DFT results

Within r²SCAN+rVV10, Pb-site Ga (Ga_Pb) in PbPdTi (space group F-43m, no. 216) (substituted fraction x = 1/8) is found to have a substitutional energy of -0.21 eV. Within HSE06 hybrid DFT, a (010)-oriented surface of O4TiV (space group P2_1/m, no. 11) (film thickness 5.5 Å) is found to have a total magnetic moment per atom of 0.17 μ_B/atom. Within r2SCAN meta-GGA, the (100) surface of Ti3Ru4Al (space group I4/mmm) (4.3 Å film) is found to have a near-Fermi-level density of states (DOS, window half-width ≈ 0.2 eV) of 0.832 states/eV per atom. A neutral O self-interstitial (O_i) in LiO8V3 (space group P2_1/m, no. 11) (48 atoms per supercell) was studied in HSE12, where its calculated maximum gap around the Fermi energy equals 2.818 eV and its calculated electronic gap between occupied and empty levels equals 2.818 eV.